formula	space group	system	theory	remark	result	experimental value
K₂DyCl₅	Pnma, no. 62	-	r2SCAN+rVV10	-	average volume per atom 25.8 Å³ per atom	-
NpAs2	P4/nmm	-	r2SCAN+rVV10	-	formation enthalpy -0.90 eV/atom	-
Mg3ZnO4	Cm	-	DD-r2SCANH with spin-orbit coupling	-	DD-r²SCANH E_g(min. direct) − E_g(fundamental) 0.00 eV	-
Ti₃WMo₂B₄	Pm, no. 6	-	r2SCAN	-	average volume per atom 11.4 Å³ per atom	-
HfTi3	P63/mmc	-	r2SCAN+rVV10	-	average volume per atom 18.4 Å³ per atom	-
W₂N₃	Cm, no. 8	arsenic dissolved at low concentration	r2SCAN	-	enthalpy of solution of As substituting for N 2.09 eV; ΔH_sol(As on N site) at saturation 2.20 eV; volume change per As atom substituting for N 7.1 Å3	-
As₄Se₄	P2₁/c, no. 14	-	a fit to the RPA's screening (on r2SCAN's bands)	-	range-separation parameter of the model dielectric function 1.19 Å⁻¹	-
(331)-oriented fcc Pd surface	-	-	r2SCAN+rVV10	-	workfunction 4.95 eV	Pd (Fm-3m): work function = 5.12 eV (given as chemical potential of solid metal)
Fe₂Co₂Al	R3̄m, no. 166	-	r2SCAN	-	formation enthalpy -0.30 eV/atom	-
Pr₂Zr₂O₇ pyrochlore	-	-	HSE06 with spin-orbit coupling where it matters, over all directions	without spin-orbit coupling	electron effective mass m* 0.78 m_e	-
NaTbP₂S₆	P1̄, no. 2	-	HSE06	4f levels left out	theoretical smallest direct gap 3.57 eV; theoretical E_gap with SO coupling 3.55 eV	-
MgCl₆	C2/m, no. 12	-	r2SCAN+rVV10	-	ρ_calc 2.29 g/cm^3; energy relative to competing phases 26 meV/atom; E_coh 2.43 eV/atom	-
Y₄Cd₃In	R3̄m, no. 166	-	r2SCAN+rVV10	-	average volume per atom 25.8 Å³ per atom	-
YScO₂(O₂)	Cm, no. 8	-	r2SCAN, of the electrons alone, at long wavelengths	-	double refraction 0.175; refractive index 2.049	-
NaNbO₂F₂	P2₁/c, no. 14	-	HSE06	-	theoretical bandgap 5.05 eV	-
YAlN₂	Pmc2₁, no. 26	-	HSE06	-	theoretical smallest direct gap 3.31 eV; ρ_calc 4.34 g/cm^3; energy relative to competing phases 231 meV/atom	-
(100)-oriented LaSi₃N₅ surface	P2₁2₁2₁, no. 19	-	r2SCAN	about 0.6 eV more on a face of like energy	χ (semilocal DFT) 0.78 eV; ionization potential (semilocal DFT) 4.48 eV	-
Ca₂Hf₃O₈	C2/m, no. 12	interstitial lithium atom (Liᵢ)	the study of a defect (r2SCAN, against HSE06's band edges, with one trapped carrier's self-interaction removed)	-	defect formation energy (DFE) with E_F at the center of the band gap, under defect-favoring growth conditions -1.14 eV; interstitial E_f at E_F = E_g/2 (elemental chemical potential) -1.62 eV	-
Nb4N5	I4/m	-	r2SCAN	-	ρ_calc 7.24 g/cm^3; energy relative to competing phases 26 meV/atom; E_coh 6.75 eV/atom; DOS(E_F) 0.20 per eV per atom	-
SrAu₂(SO₄)₄	Fddd, no. 70	-	r2SCAN	-	electron polaron level below the CBM 1.86 eV; E_ST (electron) 0.97 eV; depth of the small electron polaron state localised on gold 1.86 eV	-
YZr₄N₄	C2/m, no. 12	-	r2SCAN+rVV10	-	formation enthalpy -1.80 eV/atom	-
(121)-oriented Er₃Cu₄Ge₄ surface	Immm, no. 71	-	RPBE	-	E_ads(H) from RPBE -0.33 eV; E_ads(S) from RPBE -1.98 eV; ΔE_H* − ΔE_S* (RPBE) 1.66 eV	-
LaNi₅Si₃	Cmcm, no. 63	-	r2SCAN	-	ρ_calc 6.84 g/cm^3; energy relative to competing phases -51 meV/atom; E_coh 5.28 eV/atom; DOS(E_F) 0.42 per eV per atom	-
ScNi4Zn	F-43m	(100) surface, no spin	RPBE	-	γ_surf 1.69 J m⁻²	-
CuSn₂As₃	Imm2, no. 44	nonmagnetic calculation	r2SCAN+rVV10	-	formation enthalpy -0.09 eV/atom	-
Pd₆AuZn	Fm3̄m, no. 225	-	r2SCAN	-	average volume per atom 15.0 Å³ per atom	-
half-Heusler YPdSb	F-43m	-	r2SCAN+rVV10	-	average volume per atom 23.4 Å³ per atom	-
KCr4O8	I4/m	(100) surface	BEEF-vdW, on RPBE's structures	-	BEEF-vdW hydrogen adsorption energy E_ads -1.13 eV; BEEF-vdW oxygen adsorption energy E_ads 0.97 eV; E_ads(H) − E_ads(O) (BEEF-vdW) -2.09 eV	-
LuCuO2	R-3m	-	r2SCAN, harmonic	-	minimum optical phonon frequency at q = 0 (r2SCAN, imaginary given as negative) 113 cm^-1; highest optical phonon frequency at the Gamma point calculated with r2SCAN without LO/TO splitting 691 cm^-1; r2SCAN minimum phonon frequency ω_min over cell-doubling modes (< 0 if imaginary) 29 cm^-1; frequency of the leading phonon instability in r²SCAN (negative, 0 if no mode is unstable) 0 cm^-1; ω_max (r2SCAN) 742 cm^-1; ⟨ω_ph⟩ (r2SCAN) 297 cm^-1	-
Sc₉Al₃N₂	P3̄m1, no. 164	-	r2SCAN	-	average volume per atom 18.5 Å³ per atom	-
(0001)-oriented NiSnO₃ surface	R3̄, no. 148	-	the study of adsorption in HSE06+D4 (starting from r2SCAN's structures)	-	OH adsorption energy (HSE06+D4) 1.386 eV	-
SrIn2As2	P63/mmc	-	HSE06	-	theoretical smallest direct gap 0.19 eV; theoretical E_gap with SO coupling 0.16 eV	-